First-principles data

bare GaAs(110), Ta atom (bonded to 5 Cl, and to As of the surface) of intact adsorbed TaCl5, coverage 0.74 per nm² | r2SCAN ΔSCF on r2SCAN+rVV10 geometries (remark: not checked against measurements; less sure for a transition metal in a compound) | initial-state contribution to the Ta 4f7/2 core-level shift relative to Ta bonded to 5 Cl in gas-phase TaCl5 -0.10 eV